1. vacancy-ordered double perovskite Rb2WCl6 (Fm-3m), (111) surface, 11.4 Å film: PBE work function φ 3.96 eV
2. triclinic Al$_5$Cu$_2$ (No. 2), (010) slab, film thickness 5.7 Å: LDA work function φ 4.35 eV
3. AlPt$_2$Mg, film, in (001) orientation,, about 10 Å thick, orientation given in the ordered crystal's axes, with zinc in place of the outermost magnesium: PBEsol work function φ 4.85 eV
4. tetragonal Al$_2$Co (No. 139), (001) slab, film thickness 12.4 Å: r2SCAN work function φ 2.94 eV
5. orthorhombic TaB (No. 63), (001) slab, film thickness 6.3 Å: WC work function φ 3.73 eV [lab value: TaB (Cmcm): work function = 2.89 eV]
6. SnIn, film, in (010) orientation,, ~10 Å slab cut parallel to the {110} planes of the cubic parent structure: PBE+D3 work function φ 3.94 eV
7. L12 ZrIr3 (Pm-3m), (111) surface, 11.5 Å film: PBEsol work function φ 5.04 eV
8. orthorhombic BiInNi$_2$ (No. 31), (100) slab, film thickness 4.1 Å: r2SCAN work function φ 4.08 eV
9. monoclinic Al$_3$Cu$_2$ (No. 12), (010) slab, film thickness 4.4 Å: r2SCAN work function φ 4.09 eV
10. Sb, film, in (0001) orientation,, around 11 angstroms thick, outermost antimony swapped out for arsenic: HSE06 (remark: doubtful: this k-mesh is coarse for a metal) work function φ 5.13 eV
11. HfTiGe2Si2 (C2), (100) surface, 6.6 Å film: PBE work function φ 4.15 eV
12. Hg, (101) film, about 12 Å thick, with Cd for the outermost Hg: WC work function φ 4.25 eV
13. bcc Fe, (111) slab, film thickness 7.3 Å: PW91 work function φ 3.40 eV [lab value: work function = 4.81 eV (bcc, single crystal, (111) face, photoemission)]
14. orthorhombic Mo$_2$WSi$_6$ (No. 21), (001) slab, film thickness 13.2 Å: r2SCAN work function φ 4.14 eV
15. Ni2GeSi (P21/m), (010) surface, 6.7 Å film: PBE work function φ 4.72 eV
16. rhombohedral Si$_5$CGe$_4$ (No. 160), (11$\bar{2}$0) slab, film thickness 7.5 Å: r2SCAN work function φ 4.97 eV